DFT results

When a Zn atom (neighbours O at 1.90, 1.99, 2.01 and 2.06 Å; nearest metal Ga at 2.73 Å; 2.07 Å from the defect) at an O vacancy (charge +2; the missing O was bonded to 1 In and 3 Zn; nearest metals Zn at 2.1 Å, In at 2.2 Å, Zn at 2.7 Å, Zn at 2.8 Å and Ga at 3.3 Å) in a-InGaZnO4 at a low density of 5.53 g/cm³ is calculated with HSE06 on r²SCAN geometries (remark: such values missed their lab check; a learned potential made the glass), the QCC C_Q for Zn-67 is -24.7 MHz and the quadrupolar asymmetry parameter ηQ is 0.48.